Within HSE06 hybrid DFT, a N dopant on an O site in ReYbBa2O6 [Fm-3m, cubic] (1-in-24 replacement) (remark: doubtful: the run may have ended in a false, metastable or unconverged electronic or spin state) is found to have a N(E) within ~0.4 eV of EF of 0.341 states/eV per atom. Within HSE06 hybrid DFT, a neutral Sb interstitial in BaIn4Sb2 [C2/m] (28-atom cell) is found to have a N(E) within ~0.4 eV of EF of 0.293 states/eV per atom. Ga substituting for B in ZrCo3B2 [P6/mmm] (1 in 12) was studied in HSE06 hybrid DFT, where its N(E) within ~0.4 eV of EF equals 0.264 states/eV per atom. Cu substituting for Co (site 1 of 3) in IrCo5Al6 [C2/m] (1 in 15) was studied in WC, where its N(E) within ~0.4 eV of EF equals 0.480 states/eV per atom. Within DFT-LDA, a neutral Nb-on-W antisite (site 3 of 3) in NbW3S5Se3 [P3m1] (36-atom cell) is found to have a N(E) within ~0.4 eV of EF of 0.312 states/eV per atom. Within v2-sregTM, Cl substituting for O in Y2BiO2 [I4/mmm] (1 in 10) is found to have a N(E) within ~0.4 eV of EF of 0.119 states/eV per atom. Zr2HfSe3TeS2 [Cm, monoclinic] was studied in rev-vdW-DF2, where its N(E) within ~0.4 eV of EF equals 0.207 states/eV per atom and its mixing energy relative to HfZr2Se3Te3 and HfZr2Se3S3 in the Cm structure equals 5.191 meV atom⁻¹. A Pb dopant on a Mo site in Mo2C [P-31m, trigonal] (1-in-18 replacement) was studied in r²SCAN+rVV10, where its N(E) within ~0.4 eV of EF equals 0.567 states/eV per atom. Within vdW-DF3-opt1, SrAuF4 [I4/mcm] is found to have a N(E) within ~0.4 eV of EF of 0.443 states/eV per atom. Within HISS, YRh4Si2 [P42/mnm] is found to have a N(E) within ~0.4 eV of EF of 0.386 states/eV per atom. Within vdW-DF2, a Hf dopant on a Nb site (site 1 of 2) in Mo4Nb3Ti [Pmmm, orthorhombic] (8.33% Hf-doped) is found to have a N(E) within ~0.4 eV of EF of 1.135 states/eV per atom. InRh3 [P6_3/mmc, hexagonal] was studied in DFT (PBEsol), where its N(E) within ~0.4 eV of EF equals 1.076 states/eV per atom.